compound & space group & system & functional & remark & result \\
\hline
tetragonal K4OBrI & I4mm, No. 107 & - & LDA & doubtful & hole effective mass (harmonic mean over directions) 1.340 m₀ \\
half-Heusler ScPtSb & - & - & PBEsol & - & modulus of rigidity (Hill average) 59.03 GPa; Hill Young's modulus E$_H$ 153.1 GPa; elastic stiffness constant C$_{11}$ 190.2 GPa; elastic stiffness constant C$_{12}$ 93.40 GPa; elastic stiffness constant C$_{44}$ 67.39 GPa; Poisson's ratio (Hill) 0.297 \\
Cd$_4$MgS$_4$Se & No. 160 & +0.8% (11$\bar{2}$0) biaxial strain & PBEsol & - & mean atomic volume 25.1 Å³/atom \\
BaInZnGa$_2$ & No. 22 & - & PBEsol & - & average DOS within approximately ±0.4 eV of the Fermi level 0.344 states/eV per atom; largest normal-mode wavenumber at the simulation cell's Brillouin-zone center 206.8 cm^-1 \\
Ca4As2HI & R-3m & - & PBEsol & - & softest optical mode frequency at q = 0 (negative if unstable) 53.49 cm^-1; mean clamped-ion dielectric constant 7.087; mean long-wavelength refractive index 2.662; linear birefringence (e-ray index minus o-ray index) -0.056 \\
Mg$_2$Y$_6$GaSi$_3$ & No. 107 & - & PBEsol & - & heat of formation -0.43 eV atom⁻¹ \\
Na$_2$GeMoN$_4$ & No. 82 & - & M06 & - & theoretical energy band gap 3.74 eV \\
Ba$_2$LaTaSe$_6$ & No. 148 & - & PBEsol & - & hole effective mass (harmonic mean over directions) 0.322 m₀; elastic stiffness constant C$_{11}$ 87.83 GPa; elastic stiffness constant C$_{12}$ 51.83 GPa; elastic stiffness constant C$_{13}$ 33.38 GPa; elastic stiffness constant C$_{33}$ 58.57 GPa \\
orthorhombic SiS2 & Ibam & - & HSE06+BSE & - & electron–hole binding energy of the lowest direct excitonic state 0.965 eV; refractive index at λ = 589 nm from the Bethe–Salpeter equation 2.231 \\
BaCa$_2$Br$_6$ & No. 162 & -1.2% [0001] uniaxial strain & PET-OMat-S (machine-learned potential) & - & mean atomic volume 38.0 Å³/atom \\
Ca$_2$MgS$_3$ & No. 164 & - & SCAN & - & heat of formation -2.21 eV atom⁻¹ \\
Sn$_3$S$_5$Se & No. 157 & -1.5% (0001) biaxial strain & rVV10 & - & theoretical energy band gap 0.98 eV \\
NbTi$_2$CN$_2$ & No. 38 & - & optB86b-vdW & doubtful: it includes the strain energy of another functional's geometry & heat of formation -1.06 eV atom⁻¹ \\
Sc$_3$Se$_2$O$_2$ & No. 12 & - & PBEsol & - & average DOS within approximately ±0.2 eV of the Fermi level 0.285 states/eV per atom; modulus of rigidity (Hill average) 34.26 GPa; Hill Young's modulus E$_H$ 91.79 GPa; Poisson's ratio (Hill) 0.340; polycrystalline longitudinal sound velocity 5.429 km s⁻¹; aggregate shear-wave velocity V$_S$ 2.676 km s⁻¹ \\
MnZn$_6$CoN$_2$ & No. 139 & - & PBEsol+SOC & doubtful & average DOS within approximately ±0.4 eV of the Fermi level 0.443 states/eV per atom; largest local spin magnetic moment μ$_{spin}$ 2.071 Bohr magnetons; maximum absolute site-resolved orbital moment m$_{orb}$ 0.046 Bohr magnetons \\
Ba$_4$CaS$_5$ & No. 166 & - & PBEsol & - & average electron effective mass 0.43 m₀ \\